Computed values

Compound, Space group, Case, Method, Remark, Formation energy with Fermi level in mid gap [eV], Most stable charge with Fermi level in mid gap [e]
Si2CN4, "Aea2, orthorhombic", "C-site vanadium, Δμi = 0 for all elements, relative to the elemental phases", r2SCAN with HSE06 band edges, not converged with the cell's size; not checked against measurements, 1.28, 0.00
GaAlSb2, P-4m2, "P on Al's site, an ordered alloy, with the pure elements as reservoirs", rev-vdW-DF2 with HSE06 band edges, not checked against measurements, 1.91, 1